DFT results

We ran r²SCAN on an ordered CdS0.5Se0.5(001) slab [#59] (7.8 Å film) and found that its ionization potential (IP) is 5.2 eV.

We ran PBEsol on a CrLiCs2Br6(10-10) slab [#164] (19.3 Å film) and found that its E_vac − E_CBM is 3.6 eV.

We ran HSE06 on AuPd5Sr8 [#82] and found that its average DOS within approximately ±0.4 eV of the Fermi level is 0.397 states/eV per atom.

We ran r²SCAN on a Ga3IrLa(100) slab [#107] (4.3 Å film) and found that its ⟨d_NN⟩ is 2.574 Å, its film thickness (nucleus to nucleus) is 2.969 Å and its shortest interatomic distance d_min is 2.467 Å.

We ran r2SCAN+D4 on HgAgRbSe2 [#12] and found that its conduction-band effective mass is 0.13 m_e.

When a beryllium-on-aluminum substitution (Be_Al) in C11b AlCr2 (20% Be) is calculated with r²SCAN, the lattice parameter along the a axis is 2.922 Å, the length of lattice vector c is 8.469 Å, the average distance from the dopant site to its 14 nearest neighbors is 2.675 Å and the volume change per atom is -2.454 %.

We ran N12-SX on a 2D sheet of TeO3 [#12] (1 layer) and found that its ionization potential (IP) is 10.6 eV.

When GaCu2Ni3 [#65] is calculated with PBEsol, the mean atomic volume is 11 Å^3/atom.

We ran optB88-vdW on a neutral iridium monovacancy (V_Ir) (site 1 of 2) in Al16Ir7Ti6 [#225] (29-atom cell, from the pure elements) (remark: doubtful: it includes the strain energy of another functional's geometry) and found that its defect formation energy is 2.9 eV.

We ran HSE06 on a sulfur-on-nitrogen substitution (S_N) (site 1 of 2) in GaSc4N3 [#194] (4.17% S) and found that its average DOS within approximately ±0.4 eV of the Fermi level is 0.180 states/eV per atom.

When I substituting for Te in CoTeBr [Cm] (1 in 12) is calculated with PET-OMat-S (machine-learned potential) (remark: doubtful: it includes the strain energy of another functional's geometry), the energy of substitution is 0.8 eV.

We ran N12-SX on a RhTiAs(110) slab [#216] (8.2 Å film) and found that its ionization potential (IP) is 4.2 eV.

When Zn3CdS2Se2 [#160] is calculated with DSH, the calculated largest eigenvalue gap in the neighborhood of the Fermi level is 2.943 eV and the calculated energy gap between occupied and unoccupied states is 2.943 eV.

We ran HSE12 on a (001) film of TiCo (about 8 Å thick, with Ir for the outermost Co) and found that its calculated band gap E_g is 0.0 eV.

When MoNi2Ge3 [#26] is calculated with HSE06, the calculated band gap E_g is 0.0 eV.

When a silver-on-palladium substitution (Ag_Pd) (site 2 of 3) in Pd4ScLa2Sb3 [#115] (25% Ag) is calculated with r²SCAN, the lattice parameter along the a axis is 4.454 Å, the length of lattice vector c is 11.67 Å, the average distance from the dopant site to its 4 nearest neighbors is 2.765 Å and the volume change per atom is 1.918 %.